tetragonal CoIrTa4 [P4/mcc, No. 124]
functional: DFT-PBEsol
electronic density of states near the Fermi level (within about 0.4 eV): 0.867 states/eV per atom
Hill shear modulus: 84.51 GPa
polycrystalline Young's modulus (Hill): 227.7 GPa
second-order elastic constant C11: 370.6 GPa
second-order elastic constant C12: 209.8 GPa
second-order elastic constant C13: 161.5 GPa

monoclinic CuYMg11 [C2/m, No. 12]
functional: HISS
remark: doubtful
electronic density of states near the Fermi level (within about 0.4 eV): 0.403 states/eV per atom

monoclinic Ga3PtY4 [Cm, No. 8], neutral Pt on the Y site (next to 5 Ga and 2 Pt), supercell size: 32 atoms
functional: DFT-HSE06
electronic density of states near the Fermi level (within about 0.4 eV): 0.540 states/eV per atom

trigonal Ga2AlCu3Te6 [P31m, No. 157]
functional: SCAN
electronic density of states near the Fermi level (within about 0.4 eV): 0.232 states/eV per atom